## reaction HCOOH* → HCO* + OH* on Ru(0001) precovered with 1.9 (Cp) per nm², simulation cell of 1.59 nm² in the surface plane
harmonic transition-state theory on RPBE//rev-vdW-DF2 results
remark: any barrier to entering the layer is left out; may be too fast, as any rise to the separated fragments isn't counted; a reactant or product has no intact minimum
log10 of the reactive uptake coefficient at 300 °C, excluding site blocking by the layer: -9.0

## the reaction N2H4* → 2 NH2* on Rh(111) precovered with 3.0 CH2CHCH2 per nm², 1.01 nm² cell
harmonic transition-state theory on RPBE//rev-vdW-DF2 results
remark: any barrier to entering the layer is left out
log10 of the reactive uptake coefficient at 300 °C, excluding site blocking by the layer: -9.0

## reaction NbH3Cp2* → NbH2Cp2* + H* on Si-terminated NbSi2(10-12) precovered with 4.9 I per nm², simulation cell of 2.05 nm² in the surface plane
harmonic transition-state theory on optB88-vdW//rev-vdW-DF2 results
remark: the same calculation in rev-vdW-DF2 missed its lab check on clean surfaces' barriers; the barrier may be far too high, as the path may not begin at the reactant's lowest pose; the layer rearranges into a higher form than its reference, and a lower one may exist; may be too fast, as any rise to the separated fragments isn't counted
log10 of the reactive uptake coefficient at 300 °C, excluding site blocking by the layer: -11.7

## the reaction MoOCl4* → MoCl4* + O* on Mo(110) precovered with 10.7 H per nm², 1.12 nm² cell
harmonic transition-state theory on optB88-vdW//rev-vdW-DF2 results
remark: the same calculation in rev-vdW-DF2 missed its lab check on clean surfaces' barriers; the layer rearranges into a higher form than its reference, and a lower one may exist; no saddle, as the path falls straight to the products; may be too fast, as any rise to the separated fragments isn't counted
log10 of the reactive uptake coefficient at 300 °C, excluding site blocking by the layer: 0.0

## reaction HN(CH3)2* → N(CH3)2* + H* on Si-terminated tetragonal MoSi2(112) precovered with 2.4 N(CH3)2 per nm², simulation cell of 1.24 nm² in the surface plane
harmonic transition-state theory on rev-vdW-DF2 results
remark: this method missed its lab check on clean surfaces' barriers; any barrier to entering the layer is left out
log10 of the reactive uptake coefficient at 300 °C, excluding site blocking by the layer: -1.3

## reaction O2* → 2 O* on Ir(111) precovered with 1.9 (MeCp) per nm², simulation cell of 1.61 nm² in the surface plane
harmonic transition-state theory on optB88-vdW//rev-vdW-DF2 results
remark: the same calculation in rev-vdW-DF2 missed its lab check on clean surfaces' barriers; any barrier to entering the layer is left out
log10 of the reactive uptake coefficient at 300 °C, excluding site blocking by the layer: 0.0

## reaction Al(iPr-amd)I2* → Al(iPr-amd)I* + I* on Al/Co-terminated CoAl(110), iPr-amd: N,N'-diisopropylacetamidinate
harmonic transition-state theory on optB88-vdW//rev-vdW-DF2 results
remark: the same calculation in rev-vdW-DF2 missed its lab check on barriers; the program warned about an electronic state
reactive sticking coefficient at 300 °C (log10): 0.0

## CuAl2(001) surface reaction AlH(CH3)2* → Al(CH3)2* + H* (θ phase, Al-terminated slab, 21.9 at./nm² of preadsorbed Cu), simulation cell of 1.46 nm² in the surface plane
harmonic transition-state theory on rev-vdW-DF2 results
remark: this method missed its lab check on clean surfaces' barriers; the layer has a lower arrangement that the search missed; the barrier may be too high, as the path starts above the reactants' lowest state; the surface itself rearranges; counts from the reactant's rearranged layer; the layer is metastable
reactive sticking coefficient at 300 °C (log10): 0.0

## the reaction SiH2Cl2* → SiH2Cl* + Cl* on Co/Si-terminated CoSi(100) precovered with 20.5 Co per nm², 1.17 nm² cell
harmonic transition-state theory on RPBE//rev-vdW-DF2 results
remark: the saddle is mainly another motion than the bond's breaking; further bonds break past the saddle
reactive sticking coefficient at 300 °C (log10): -7.3

## the reaction Al(CH3)3* → Al(CH3)2* + CH3* on Al-terminated RuAl(100) precovered with 22.3 Ru per nm², 1.07 nm² cell
harmonic transition-state theory on RPBE//rev-vdW-DF2 results
remark: the program warned about an electronic state; the layer is metastable; no saddle was found on the path; may be too fast, as any rise to the separated fragments isn't counted
reactive sticking coefficient at 300 °C (log10): 0.0

## dissociation of TiF4* into TiF3* and F* on the Si-terminated C54 TiSi2(111) surface precovered with 17.6 Ti atoms/nm², simulation cell of 1.36 nm² in the surface plane
harmonic transition-state theory on rev-vdW-DF2 results
remark: this method missed its lab check on clean surfaces' barriers; the saddle has no imaginary mode on a rigid slab; may be too fast, as any rise to the separated fragments isn't counted
reactive sticking coefficient at 300 °C (log10): 0.0

## reaction Al(CH3CH(CH2)CH3)3* → Al(CH3CH(CH2)CH3)2* + CH3CH(CH2)CH3* on Al/Ni-terminated NiAl(110) precovered with 3.0 (Cp) per nm², simulation cell of 1.64 nm² in the surface plane
harmonic transition-state theory on rev-vdW-DF2 results
remark: this method missed its lab check on clean surfaces' barriers; the barrier may be too high, as the path starts above the reactants' lowest state; the saddle has no imaginary mode on a rigid slab; may be too fast, as any rise to the separated fragments isn't counted
log10 of the reactive uptake coefficient at 300 °C, excluding site blocking by the layer: -15.5

## AlFI2* dissociation to AlI2* + F* on the RhAl(110) surface exposing both Al and Rh
harmonic transition-state theory on rev-vdW-DF2 results
remark: this method missed its lab check on barriers; only an estimate, as no saddle converged
reactive sticking coefficient at 300 °C (log10): 0.0